DFT results

cubic TiN (titanium nitride) (space group Fm$\bar{3}$m), Pt dissolved, rich conditions defined by equilibrium with the elemental solids or by vacancy formation energies falling to zero, other intermetallic or compound phases disregarded
functional: PBEsol on r²SCAN geometries
remark: not checked against measurements
equilibrium E$_{a}$ for interstitial diffusion from the ground-state site, Ti-rich: 7.39 eV
equilibrium E$_{a}$ for interstitial diffusion from the ground-state site, N-rich: 7.75 eV

the gas-phase reaction Sc(NHMe)3 → ScH(NHMe)2 + HN=CH2
functional: r²SCAN-D4//PBE0-D3(BJ)
remark: not checked against measurements; the saddle lies below the separated products
Δ‡H at 298 K (one step): 128.7 kJ/mol